Simulation summary

Compound  Symmetry  System  Theory  Calculated lowest direct bandgap [eV]  lab value
RbAgCdTe2  I-4m2  on the lattice of RbNaCdTe2  PBEsol  0.579  -
LiNbO3-type zinc metastannate  R3c, No. 161  +2.25% uniaxial strain along [0001]  HSE06  3.007  unstrained ZnSnO3 (R3c): band gap = 3.4 eV